First-principles data

tetragonal Fe₆CoGe (space group P4/mmm, tetragonal), neutral Fe vacancy (site 1 of 3), 32-site supercell by r2SCAN -> near-Fermi-level density of states (DOS, window half-width ≈ 0.4 eV) 0.556 states/eV per atom, spin polarization near the Fermi level -43.94 %, net spin magnetisation per cell 69.09 μB, largest single-site spin moment (m_max) 2.908 μB
tetragonal VNi₂Si₃ (space group P4̄m2, tetragonal) by HSE06 -> near-Fermi-level density of states (DOS, window half-width ≈ 0.4 eV) 0.429 states/eV per atom
A15 Cr₃Pt by HSE06 -> near-Fermi-level density of states (DOS, window half-width ≈ 0.4 eV) 1.063 states/eV per atom
ZrMoN2 (space group P-6m2), neutral Mo interstitial, 32-atom cell by MS-B86bl -> near-Fermi-level density of states (DOS, window half-width ≈ 0.4 eV) 0.434 states/eV per atom
tetragonal SrY₃Zn₄ (space group P4/mmm, tetragonal), neutral interstitial H atom, 32-site supercell by HSE06 -> near-Fermi-level density of states (DOS, window half-width ≈ 0.4 eV) 0.568 states/eV per atom
tetragonal SrLaRh₂N₂ (space group P4̄m2, tetragonal), neutral native N interstitial, 24-site supercell by r2SCAN+D3(BJ)-ATM+SOC -> near-Fermi-level density of states (DOS, window half-width ≈ 0.4 eV) 0.436 states/eV per atom
NbMo3Se6Te2 (space group P1), P substituting for Se (site 1 of 6), 1 in 12 by rVV10 (remark: doubtful: it relaxed to a cell whose proportions differ from the given one's by over 8%) -> near-Fermi-level density of states (DOS, window half-width ≈ 0.4 eV) 0.452 states/eV per atom
orthorhombic Ta₅GaSi₂ (space group Fmmm, orthorhombic), Ga-site Sn, sublattice concentration 1/4 by r2SCAN -> near-Fermi-level density of states (DOS, window half-width ≈ 0.4 eV) 0.279 states/eV per atom
TiTaAlC (space group P-6m2), neutral Ne interstitial, 32-atom cell by HSE06 -> near-Fermi-level density of states (DOS, window half-width ≈ 0.4 eV) 0.247 states/eV per atom
cubic HfIrCuAl (space group F4̄3m, cubic) by mBEEF -> near-Fermi-level density of states (DOS, window half-width ≈ 0.4 eV) 0.533 states/eV per atom
Au8Al3 (space group R-3c), Pb substituting for Al (site 3 of 3), 1 in 12 by optPBE-vdW -> near-Fermi-level density of states (DOS, window half-width ≈ 0.4 eV) 0.222 states/eV per atom
orthorhombic niobium hemicarbide (Nb₂C) (space group Pnma, orthorhombic), Nb-site Ta (site 2 of 2), sublattice concentration 1/16 by OFR2 -> near-Fermi-level density of states (DOS, window half-width ≈ 0.4 eV) 0.426 states/eV per atom
hexagonal Pt₅Al (space group P6̄2m, hexagonal), neutral Pt vacancy (next to 2 Al and 10 Pt), 36-site supercell by PBEsol -> near-Fermi-level density of states (DOS, window half-width ≈ 0.4 eV) 0.938 states/eV per atom
IrAgCu6 (space group P4/mmm), Mg substituting for Ag, 1 in 4 by PBEsol -> near-Fermi-level density of states (DOS, window half-width ≈ 0.4 eV) 0.579 states/eV per atom
triclinic Ba₄PtAg₂ (space group P1̄, triclinic), neutral antisite Ag on the Pt sublattice, 35-site supercell by PBEsol -> near-Fermi-level density of states (DOS, window half-width ≈ 0.4 eV) 0.648 states/eV per atom
hexagonal yttrium disilicide, Si-site Li, sublattice concentration 1/16 by r2SCAN -> near-Fermi-level density of states (DOS, window half-width ≈ 0.4 eV) 0.439 states/eV per atom
orthorhombic Y₂Pt₃ZnGa₄ (space group C222, orthorhombic), Pt-site Cu (4-fold site), sublattice concentration 1/9 by MS-PBEl -> near-Fermi-level density of states (DOS, window half-width ≈ 0.4 eV) 0.481 states/eV per atom
monoclinic ordered Rh₅Si₀.₅Ge₂.₅ (space group Pm, monoclinic) by HSE06 -> near-Fermi-level density of states (DOS, window half-width ≈ 0.4 eV) 0.377 states/eV per atom, enthalpy of mixing ΔH_mix from the Pbam end members Rh₅Si₃ and Rh₅Ge₃ 6.457 meV/atom
L21 MnCo₂Al, Mn-site vanadium, sublattice concentration 1/8 by PBEsol -> near-Fermi-level density of states (DOS, window half-width ≈ 0.4 eV) 0.570 states/eV per atom, spin polarization near the Fermi level 72.78 %, net spin magnetisation per cell 30.01 μB, largest single-site spin moment (m_max) 2.700 μB
orthorhombic Sc₄SnSe₂S (space group Imma, orthorhombic) by r2SCAN+SOC -> near-Fermi-level density of states (DOS, window half-width ≈ 0.4 eV) 0.445 states/eV per atom
trigonal Fe₂Co₃ (space group P3m1, trigonal), Fe-site Al (site 1 of 4), 6.25% Al substitution by PBEsol (remark: doubtful) -> near-Fermi-level density of states (DOS, window half-width ≈ 0.4 eV) 1.311 states/eV per atom, spin polarization near the Fermi level -8.90 %, net spin magnetisation per cell 43.16 μB, largest single-site spin moment (m_max) 2.128 μB
hexagonal Zr₅AlSb₃ (space group P6₃/mcm, hexagonal), neutral antisite Zr on the Al sublattice, 36-site supercell by r2SCAN -> near-Fermi-level density of states (DOS, window half-width ≈ 0.4 eV) 0.521 states/eV per atom
HfTaNb2C4 (space group R3m) by HSE06 -> near-Fermi-level density of states (DOS, window half-width ≈ 0.4 eV) 0.252 states/eV per atom
tetragonal Hf₈FeCoZn₂ (space group I4/mmm, tetragonal) by GAM -> near-Fermi-level density of states (DOS, window half-width ≈ 0.4 eV) 0.918 states/eV per atom, spin polarization near the Fermi level -19.42 %, largest single-site spin moment (m_max) 1.333 μB
Ba2Pd6AlB (space group C2/m) by HSE06 -> near-Fermi-level density of states (DOS, window half-width ≈ 0.4 eV) 0.315 states/eV per atom
trigonal TaMoCN (space group P3m1, trigonal), neutral Mo vacancy (site 2 of 2), 32-site supercell by PBEsol -> near-Fermi-level density of states (DOS, window half-width ≈ 0.4 eV) 0.374 states/eV per atom
Hf2Ti2CN3 (space group P4/mmm), B substituting for C, 1 in 4 by r2SCAN -> near-Fermi-level density of states (DOS, window half-width ≈ 0.4 eV) 0.343 states/eV per atom
Ti₂GaC MAX phase (space group P6₃/mmc, hexagonal), Ti-site Sc, sublattice concentration 1/16 by HSE06 -> near-Fermi-level density of states (DOS, window half-width ≈ 0.4 eV) 0.285 states/eV per atom
tetragonal zirconium monosulfide (ZrS) (space group P4/nmm, tetragonal), Zr-site Au, sublattice concentration 1/16 by SCAN+rVV10 -> near-Fermi-level density of states (DOS, window half-width ≈ 0.4 eV) 0.514 states/eV per atom
rhombohedral TiTaC (space group R3m, rhombohedral), neutral antisite Ti on the Ta sublattice (site 1 of 2), 24-site supercell by HSE06 -> near-Fermi-level density of states (DOS, window half-width ≈ 0.4 eV) 0.435 states/eV per atom
Ba3Bi4O12 (space group Im-3) by r2SCAN -> near-Fermi-level density of states (DOS, window half-width ≈ 0.4 eV) 0.077 states/eV per atom
Y4Cu2ZnGa (space group R-3m), neutral Ga-on-Y antisite (next to 4 Cu, 1 Ga and 3 Zn), 32-atom cell by r2SCAN -> near-Fermi-level density of states (DOS, window half-width ≈ 0.4 eV) 0.664 states/eV per atom